DFT results

According to ωB97X-D3(BJ), the transition state of the gas-phase ligand exchange MoHCp(CO)3 + Al(CH3)3 → Mo(CH3)Cp(CO)3 + AlH(CH3)2 (on the S = 0 spin surface) has a breaking molybdenum–hydrogen bond distance of 2.49 Å, a Mayer bond order of the breaking Mo–H bond of 0.22, a breaking aluminum–carbon bond distance of 2.13 Å, a Mayer bond order of the breaking Al–C bond of 0.54, a bond-forming Mo···C distance of 2.80 Å and a Mayer bond order of the forming Mo-C bond of 0.44.
According to rev-vdW-DF2, Al(acac)(CH3) adsorbed on Al/Cu-terminated θ-CuAl2(101) (acac: acetylacetonate) has a net adsorbate charge (Bader partitioning of the electron density) of -1.00 e, a Δφ on adsorption at 1.41 nm² per adsorbate of -0.47 eV and an ω_max of the adsorbate (harmonic) of 3061 1/cm.